Computed values

Ga2O3 in Ia-3 by r2SCAN+U -> calculated min. direct gap 3.36 eV; vs measured: Ga2O3 (β, C2/m): smallest direct gap = 4.9 eV (ARPES)
Sn$_2$SbO$_6$ in C2/c by r2SCAN+rVV10 -> cell volume per atom 12.4 Å³ per atom
Cu2NiO2 in C2/c by r2SCAN+U -> calculated min. direct gap 0.97 eV
WRe$_2$Os$_2$C (tungsten rhenium osmium carbide) in P$\bar{6}$m2 by r2SCAN meta-GGA -> ρ$_{calc}$ 20.03 g/cc, signed distance to the hull of all other phases (positive above) 131 meV atom⁻¹, cohesive energy per atom 7.82 eV atom⁻¹, DOS at the Fermi level 0.53 per eV per atom
Zn$_3$O$_2$ (zinc oxide) in Pmc2$_1$ by r2SCAN meta-GGA -> net magnetic moment μ 0.00 Bohr magnetons per atom
HgGeMoBr$_6$ in P4/nmm by r2SCAN+rVV10 -> cell volume per atom 33.1 Å³ per atom
cubic boron arsenide by r2SCAN+rVV10 -> ρ$_{calc}$ 5.23 g/cc, signed distance to the hull of all other phases (positive above) 7 meV atom⁻¹, cohesive energy per atom 4.80 eV atom⁻¹; vs measured: density = 5.22 g/cm³ (zincblende, 300 K)
Ta$_4$N (tantalum nitride) in P2$_1$/c by r2SCAN meta-GGA -> ΔE$_f$ -0.62 eV atom⁻¹